Calculated properties

PBEsol gives Zr2Nb2C3 in R-3m a single-crystal elastic constant C33 of 323.3 GPa, a single-crystal elastic constant C44 of 52.78 GPa, a Poisson's ratio (Voigt–Reuss–Hill average) of 0.307, a longitudinal wave speed c<sub>L</sub> in a polycrystal of 6.697 km s⁻¹, a shear sound speed (polycrystalline) of 3.536 km s⁻¹ and a θ<sub>D</sub> from the mean sound velocity of 497.4 K. r2SCAN predicts that rhombohedral SnPbLa<sub>2</sub>O<sub>6</sub> in R3, rhombohedral has a single-crystal elastic constant C33 of 78.08 GPa, a single-crystal elastic constant C44 of 40.56 GPa, a Poisson's ratio (Voigt–Reuss–Hill average) of 0.339, a longitudinal wave speed c<sub>L</sub> in a polycrystal of 4.480 km s⁻¹, a shear sound speed (polycrystalline) of 2.210 km s⁻¹ and a θ<sub>D</sub> from the mean sound velocity of 291.8 K. PBEsol predicts that Ta2NbGa2 in P4/mbm has a single-crystal elastic constant C33 of 295.3 GPa, a single-crystal elastic constant C44 of 146.2 GPa, a Poisson's ratio (Voigt–Reuss–Hill average) of 0.252, a longitudinal wave speed c<sub>L</sub> in a polycrystal of 5.360 km s⁻¹, a shear sound speed (polycrystalline) of 3.086 km s⁻¹ and a θ<sub>D</sub> from the mean sound velocity of 402.6 K. PBEsol predicts that Co3Ni2Si5 in P4/mmm has a single-crystal elastic constant C33 of 258.2 GPa, a single-crystal elastic constant C44 of 66.67 GPa and a Poisson's ratio (Voigt–Reuss–Hill average) of 0.411. PBEsol gives La5NS4 in I4/mmm a single-crystal elastic constant C33 of 207.7 GPa, a single-crystal elastic constant C44 of 27.61 GPa, a Poisson's ratio (Voigt–Reuss–Hill average) of 0.282, a longitudinal wave speed c<sub>L</sub> in a polycrystal of 5.055 km s⁻¹, a shear sound speed (polycrystalline) of 2.783 km s⁻¹ and a θ<sub>D</sub> from the mean sound velocity of 323.2 K. PBEsol gives tetragonal Rh<sub>4</sub>Mo in I4/mmm, tetragonal a single-crystal elastic constant C33 of 459.1 GPa, a single-crystal elastic constant C44 of 192.7 GPa, a Poisson's ratio (Voigt–Reuss–Hill average) of 0.273, a longitudinal wave speed c<sub>L</sub> in a polycrystal of 6.377 km s⁻¹, a shear sound speed (polycrystalline) of 3.565 km s⁻¹ and a θ<sub>D</sub> from the mean sound velocity of 492.1 K. PBEsol gives trigonal In<sub>2</sub>Cu<sub>2</sub>AgNi in P3m1, trigonal a single-crystal elastic constant C33 of 223.3 GPa, a single-crystal elastic constant C44 of 33.79 GPa, a Poisson's ratio (Voigt–Reuss–Hill average) of 0.355, a longitudinal wave speed c<sub>L</sub> in a polycrystal of 4.277 km s⁻¹, a shear sound speed (polycrystalline) of 2.026 km s⁻¹ and a θ<sub>D</sub> from the mean sound velocity of 274.8 K. PBEsol predicts that trigonal SnSi<sub>3</sub>C<sub>2</sub>Ge<sub>2</sub> in P3m1, trigonal has a single-crystal elastic constant C33 of 264.0 GPa, a single-crystal elastic constant C44 of 58.34 GPa, a Poisson's ratio (Voigt–Reuss–Hill average) of 0.254, an empirically predicted hardness H<sub>V</sub> of 9.319 GPa, a longitudinal wave speed c<sub>L</sub> in a polycrystal of 6.389 km s⁻¹ and a shear sound speed (polycrystalline) of 3.669 km s⁻¹. r2SCAN gives rhombohedral rubidium potassium copper phosphide Rb2KCu3P2 in R-3m a single-crystal elastic constant C33 of 51.97 GPa, a single-crystal elastic constant C44 of 11.44 GPa, a Poisson's ratio (Voigt–Reuss–Hill average) of 0.354, a longitudinal wave speed c<sub>L</sub> in a polycrystal of 3.213 km s⁻¹, a shear sound speed (polycrystalline) of 1.528 km s⁻¹ and a θ<sub>D</sub> from the mean sound velocity of 174.6 K. r2SCAN predicts that tetragonal HfSe<sub>4</sub> in P4/mcc, tetragonal has a single-crystal elastic constant C33 of 114.5 GPa, a single-crystal elastic constant C44 of 21.56 GPa, a Poisson's ratio (Voigt–Reuss–Hill average) of 0.196, a longitudinal wave speed c<sub>L</sub> in a polycrystal of 3.669 km s⁻¹, a shear sound speed (polycrystalline) of 2.256 km s⁻¹ and a θ<sub>D</sub> from the mean sound velocity of 253.9 K. rVV10 predicts that rhombohedral Hf<sub>3</sub>S<sub>2</sub>SeTe<sub>3</sub> in R3, rhombohedral has a single-crystal elastic constant C33 of 40.48 GPa, a single-crystal elastic constant C44 of 10.37 GPa and a Poisson's ratio (Voigt–Reuss–Hill average) of 0.242. PBEsol predicts that tetragonal In<sub>2</sub>Mg<sub>4</sub>N in I4<sub>1</sub>/amd, tetragonal has a single-crystal elastic constant C33 of 104.1 GPa, a single-crystal elastic constant C44 of 55.67 GPa, a Poisson's ratio (Voigt–Reuss–Hill average) of 0.213, a longitudinal wave speed c<sub>L</sub> in a polycrystal of 5.253 km s⁻¹, a shear sound speed (polycrystalline) of 3.172 km s⁻¹ and a θ<sub>D</sub> from the mean sound velocity of 398.0 K. PBEsol gives tetragonal HgCdZnMgTe<sub>4</sub> in I-4, tetragonal a single-crystal elastic constant C33 of 55.48 GPa, a single-crystal elastic constant C44 of 20.85 GPa, a highest Γ-point phonon frequency of the simulation cell of 254.0 cm-1, an E<sub>mix</sub> (ref. MgCd<sub>2</sub>HgTe<sub>4</sub> and MgZn<sub>2</sub>HgTe<sub>4</sub>, both I-4) of 1.528 meV per atom, a Poisson's ratio (Voigt–Reuss–Hill average) of 0.338 and a longitudinal wave speed c<sub>L</sub> in a polycrystal of 3.271 km s⁻¹. PBEsol gives tetragonal Ga<sub>2</sub>ZnTi<sub>5</sub> in I4/mmm, tetragonal a single-crystal elastic constant C33 of 167.7 GPa, a single-crystal elastic constant C44 of 92.68 GPa, a Poisson's ratio (Voigt–Reuss–Hill average) of 0.282, a longitudinal wave speed c<sub>L</sub> in a polycrystal of 5.884 km s⁻¹, a shear sound speed (polycrystalline) of 3.241 km s⁻¹ and a θ<sub>D</sub> from the mean sound velocity of 432.5 K. PBEsol gives BaRhIrSn2 in P4/nmm a single-crystal elastic constant C33 of 133.5 GPa, a single-crystal elastic constant C44 of 32.39 GPa, a Poisson's ratio (Voigt–Reuss–Hill average) of 0.391, a longitudinal wave speed c<sub>L</sub> in a polycrystal of 3.712 km s⁻¹, a shear sound speed (polycrystalline) of 1.570 km s⁻¹ and a θ<sub>D</sub> from the mean sound velocity of 186.5 K. HSE06 predicts that Y2AgSn in P4/mmm has a single-crystal elastic constant C33 of 89.45 GPa, a single-crystal elastic constant C44 of 41.21 GPa and a Poisson's ratio (Voigt–Reuss–Hill average) of 0.303. PBEsol predicts that tetragonal Zn<sub>2</sub>Pd<sub>9</sub>W in P4/mmm, tetragonal has a single-crystal elastic constant C33 of 247.4 GPa, a single-crystal elastic constant C44 of 100.8 GPa and a Poisson's ratio (Voigt–Reuss–Hill average) of 0.334. PBEsol gives tetragonal MgSeO<sub>4</sub> (magnesium selenate) in I-4, tetragonal a single-crystal elastic constant C33 of 17.15 GPa, a single-crystal elastic constant C44 of 5.92 GPa, a Poisson's ratio (Voigt–Reuss–Hill average) of 0.272, a longitudinal wave speed c<sub>L</sub> in a polycrystal of 2.937 km s⁻¹, a shear sound speed (polycrystalline) of 1.643 km s⁻¹ and a θ<sub>D</sub> from the mean sound velocity of 205.0 K. PBEsol gives tetragonal Zn<sub>2</sub>Ni<sub>3</sub>W in P4/mmm, tetragonal a single-crystal elastic constant C33 of 238.7 GPa, a single-crystal elastic constant C44 of 134.8 GPa, a Poisson's ratio (Voigt–Reuss–Hill average) of 0.301, a longitudinal wave speed c<sub>L</sub> in a polycrystal of 5.330 km s⁻¹, a shear sound speed (polycrystalline) of 2.843 km s⁻¹ and a θ<sub>D</sub> from the mean sound velocity of 413.2 K. PBEsol predicts that MgTiNi in P4/nmm has a single-crystal elastic constant C33 of 95.48 GPa, a single-crystal elastic constant C44 of 52.66 GPa, a Poisson's ratio (Voigt–Reuss–Hill average) of 0.274, a longitudinal wave speed c<sub>L</sub> in a polycrystal of 5.413 km s⁻¹, a shear sound speed (polycrystalline) of 3.020 km s⁻¹ and a θ<sub>D</sub> from the mean sound velocity of 402.1 K. PBEsol predicts that trigonal K<sub>6</sub>O<sub>2</sub>Se in P-31m, trigonal has a single-crystal elastic constant C33 of 21.17 GPa, a single-crystal elastic constant C44 of 9.39 GPa, a Poisson's ratio (Voigt–Reuss–Hill average) of 0.310, a longitudinal wave speed c<sub>L</sub> in a polycrystal of 3.582 km s⁻¹, a shear sound speed (polycrystalline) of 1.880 km s⁻¹ and a θ<sub>D</sub> from the mean sound velocity of 198.6 K. r2SCAN predicts that Sn4S5 in I4/m has a single-crystal elastic constant C33 of 107.0 GPa, a single-crystal elastic constant C44 of 15.56 GPa, a Poisson's ratio (Voigt–Reuss–Hill average) of 0.311, a longitudinal wave speed c<sub>L</sub> in a polycrystal of 4.098 km s⁻¹, a shear sound speed (polycrystalline) of 2.145 km s⁻¹ and a θ<sub>D</sub> from the mean sound velocity of 246.0 K. HISS predicts that tetragonal GaAgPdPt in P4mm, tetragonal has a single-crystal elastic constant C33 of 191.3 GPa, a single-crystal elastic constant C44 of 67.76 GPa and a Poisson's ratio (Voigt–Reuss–Hill average) of 0.339. PBEsol gives trigonal VHf<sub>2</sub>C<sub>3</sub> in P-3m1, trigonal a single-crystal elastic constant C33 of 508.8 GPa, a single-crystal elastic constant C44 of 211.5 GPa, a Poisson's ratio (Voigt–Reuss–Hill average) of 0.210, a longitudinal wave speed c<sub>L</sub> in a polycrystal of 6.925 km s⁻¹, a shear sound speed (polycrystalline) of 4.196 km s⁻¹ and a θ<sub>D</sub> from the mean sound velocity of 618.7 K.